Within HSE06+D3(BJ), TiHfS2Se2 [P-3m1] (at 6 GPa) is found to have a DOS within ~0.2 eV of EF of 0.102 states/eV per atom.
Within DFT-LDA, Bi₂SnTe [I4̄2d] is found to have a DOS within ~0.2 eV of EF of 0.609 states/eV per atom.
Within HSE06 hybrid DFT, Ca2Au2PSb [P3m1] is found to have a DOS within ~0.2 eV of EF of 0.060 states/eV per atom, a Hill-averaged shear modulus GH of 30.86 GPa, a modulus of elasticity (Hill average) of 79.08 GPa, a single-crystal elastic constant C11 of 145.7 GPa, a single-crystal elastic constant C12 of 76.80 GPa and a single-crystal elastic constant C13 of 23.21 GPa.
AgRuGa [Pmmm] was studied in LDA (VWN), where its DOS within ~0.2 eV of EF equals 0.556 states/eV per atom.
Within optB88-vdW, ordered Sn₀.₅Ge₀.₂₅Si₀.₂₅ [P3m1] is found to have a DOS within ~0.2 eV of EF of 0.164 states/eV per atom.
WPt₈ [I4/mmm] was studied in r2SCAN+SOC, where its DOS within ~0.2 eV of EF equals 0.848 states/eV per atom.
Within DFT-LDA, RhPdZnAl [P4mm] (under an applied pressure of 3 GPa) is found to have a DOS within ~0.2 eV of EF of 0.313 states/eV per atom and an average Fermi velocity of 5.835 10⁵ m/s.
Within HISS, Ag₂In [Cmcm] (+1.5% equibiaxial strain in (001)) is found to have a DOS within ~0.2 eV of EF of 0.235 states/eV per atom and a ⟨σ∥⟩ (tension positive) of 1.725 GPa.
Within DFT (PBEsol), Cu₃In [Pm3̄m] is found to have a DOS within ~0.2 eV of EF of 0.291 states/eV per atom, an average Fermi velocity of 11.33 10⁵ m/s, a Hill-averaged shear modulus GH of 42.16 GPa, a modulus of elasticity (Hill average) of 114.3 GPa, a single-crystal elastic constant C11 of 157.8 GPa and a single-crystal elastic constant C12 of 118.5 GPa.
Within TM, Ta₃C₂ [R3̄m] is found to have a DOS within ~0.2 eV of EF of 0.284 states/eV per atom.
Within r2SCAN+D3(BJ), BaMgAu2Zn2 [P-3m1] (on the lattice of BaMgAu2Al2) is found to have a DOS within ~0.2 eV of EF of 0.516 states/eV per atom.
HfNb₂CN₂ [Immm] was studied in DFT (PBEsol), where its DOS within ~0.2 eV of EF equals 0.403 states/eV per atom, its orientationally averaged unscreened plasma frequency equals 7.543 eV, its direction-averaged ρλ equals 6.827 10⁻¹⁶ Ω m², its Poisson's ratio (Voigt–Reuss–Hill average) equals 0.289, its polycrystalline longitudinal sound velocity equals 6.952 km s⁻¹ and its polycrystalline shear wave velocity equals 3.786 km s⁻¹.
Within r2SCAN meta-GGA, Ni₂In₃ [P3̄m1] (uniaxial strain ∥ [112̄0]: -1.6%) is found to have a DOS within ~0.2 eV of EF of 0.308 states/eV per atom, a strain energy of 1.699 meV atom⁻¹ and a uniaxial stress (tension positive) of -2.036 GPa.
Within r2SCAN+rVV10, ZrV₂CN₂ [Imm2] (keeping the ZrNb₂CN₂ lattice) is found to have a DOS within ~0.2 eV of EF of 0.707 states/eV per atom.
Within DFT-LDA, MgPd₅Se [P4/mmm] is found to have a DOS within ~0.2 eV of EF of 0.297 states/eV per atom.
La2AsTe [P4/mmm] was studied in sX-LDA, where its DOS within ~0.2 eV of EF equals 0.328 states/eV per atom and its average Fermi velocity equals 8.115 10⁵ m/s.
Ga [Cmcm] (at 9 GPa) was studied in DFT (PBEsol), where its DOS within ~0.2 eV of EF equals 0.321 states/eV per atom and its average Fermi velocity equals 14.44 10⁵ m/s.
Within v2-sregTM, Ir₅Al₄Ge [P4/mmm] (remark: doubtful) is found to have a DOS within ~0.2 eV of EF of 0.324 states/eV per atom.
Ru3Zn [P-6m2] was studied in DFT-LDA, where its DOS within ~0.2 eV of EF equals 0.593 states/eV per atom and its average Fermi velocity equals 4.922 10⁵ m/s.
Hf4PdCu [P4/mmm] was studied in r2SCAN meta-GGA, where its DOS within ~0.2 eV of EF equals 0.624 states/eV per atom, its orientationally averaged unscreened plasma frequency equals 3.598 eV, its in-plane Drude plasma frequency equals 4.002 eV, its c-axis Drude plasma frequency equals 2.610 eV, its direction-averaged ρλ equals 18.42 10⁻¹⁶ Ω m² and its ab-plane ρ × λ equals 14.65 10⁻¹⁶ Ω m².
BaCd₃Te₄ [P4/mmm] (keeping the BaCa₃Te₄ lattice) was studied in rev-vdW-DF2, where its DOS within ~0.2 eV of EF equals 0.471 states/eV per atom.
Ta₂V₂CN [Pm] was studied in BLYP, where its DOS within ~0.2 eV of EF equals 0.562 states/eV per atom.
Within optB88-vdW, ZrZnSn₂ [P4/mmm] (keeping the ZrZnAl₂ lattice) is found to have a DOS within ~0.2 eV of EF of 0.461 states/eV per atom and an average Fermi velocity of 6.991 10⁵ m/s.
RuPt₂Cd [P4/mmm] was studied in DFT-LDA, where its DOS within ~0.2 eV of EF equals 0.964 states/eV per atom and its average Fermi velocity equals 3.285 10⁵ m/s.